First-principles data

Crystal & Symmetry & Case & Functional & Result & expt. \\
\hline
RbCoO$_2$ (rubidium cobalt oxide) & I$\bar{4}$2d, #122 & - & r2SCAN+U+rVV10 fit to orders, Monte Carlo & T_N from exchange constants fitted to spin-configuration energies 642 K & - \\
Na$_2$ZnAu$_2$Te$_3$ (sodium zinc gold telluride) & P6$_3$mc, #186 & - & DFT-r2SCAN & D$_{calc}$ 6.74 g/cm³; cohesive energy per atom 2.72 eV atom⁻¹; electronic density of states at the Fermi level N(E$_F$) 0.03 per eV per atom & - \\
NaBiS$_2$ (sodium bismuth disulfide) & R$\bar{3}$m, #166 & ISPIN = 1 & DFT-PBE & formation energy per atom -0.76 eV atom⁻¹ & - \\
SrZr$_2$N$_2$I$_4$ & P2$_1$/m, #11 & - & r2SCAN+rVV10 & D$_{calc}$ 4.86 g/cm³; energy relative to competing phases 48 meV per atom; cohesive energy per atom 4.97 eV atom⁻¹ & - \\
Zr$_5$Sb$_3$P & P6$_3$/mcm, #193 & - & DFT-PBEsol & D$_{calc}$ 7.74 g/cm³; electronic density of states at the Fermi level N(E$_F$) 0.67 per eV per atom & - \\
BaPb$_2$TeO$_6$ & Cm, #8 & - & r2SCANh & magnetic moment per atom 0.00 Bohr magnetons per atom & - \\
MgNiO$_2$ (magnesium nickel oxide) & P4/mmm, #123 & - & DFT-PBE & maximum atomic magnetic moment μ$_{max}$ 1.35 μ_B; magnetization 0.00 T; lowest energy among non-FM spin configurations, referenced to FM -306 meV per magnetic atom & - \\
K$_2$SrP$_4$O$_{12}$ & I$\bar{4}$, #82 & - & DFT-r2SCAN & D$_{calc}$ 2.84 g/cm³; energy relative to competing phases -13 meV per atom; cohesive energy per atom 5.29 eV atom⁻¹ & density = 2.838 g/cm³ (tetragonal, X-ray diffraction) \\
LaYOSe$_2$ & P2$_1$/m, #11 & - & DFT-HSE06 & calculated energy gap 2.65 eV & - \\
LuHfHO$_3$ & R3m, #160 & - & DFT-HSE06 & calculated smallest direct band-gap energy E$_g$,dir 5.43 eV & - \\
Fe$_3$CoSi$_4$ (iron cobalt silicide) & R3, #146 & - & DFT-PBE & volume 11.1 Å3/atom & - \\
RuCu4Zn2 & R-3m & - & DFT-r2SCAN & D$_{calc}$ 9.35 g/cm³; energy relative to competing phases 94 meV per atom; cohesive energy per atom 3.53 eV atom⁻¹; electronic density of states at the Fermi level N(E$_F$) 0.39 per eV per atom & - \\
Pb$_3$Bi$_2$Sn$_3$S$_9$ (lead bismuth tin sulfide) & R3m, #160 & - & r2SCAN+rVV10 & formation energy per atom -0.51 eV atom⁻¹ & - \\
K2SrCaBi2 & P-4m2 & - & DFT-PBE & volume 44.2 Å3/atom & - \\
TlY$_2$O$_3$Cl$_3$ & P$\bar{3}$m1, #164 & - & r2SCAN+rVV10 & shear modulus 19.1 GPa; tensile modulus 49.9 GPa & - \\
K$_2$LiFeF$_6$ (potassium lithium iron fluoride) & P4/mmm, #123 & - & r2SCAN+U & maximum atomic magnetic moment μ$_{max}$ 4.03 μ_B; magnetization 0.00 T; lowest energy among non-FM spin configurations, referenced to FM -49 meV per magnetic atom & - \\